compound  case  theory  remark  E(adsorbed products) − E(separated reactants) [eV]  reaction energy to the fully separated products, referenced to the separated reactants [eV]  reaction energy from the separated reactants to the separated products, with the surface annealed [eV]  desorption energy of the gaseous by-product [eV]
methylated amorphous SiO₂ with 2.8 Si-CH₃/nm² and 1.4 OH/nm² (model of SiOCH)  reaction OH* + Si(OH)(OtBu)3 → C12H27O4Si* + H2O (Si(OH)(OtBu)3 = tris(tert-butoxy)(hydroxy)silane), A = 1.45 nm² per cell  rev-vdW-DF2//r2SCAN+rVV10  not checked against measurements; one patch of a glass that a learned potential made; the slab may have a lower form  -0.76  -0.49  -0.62  0.27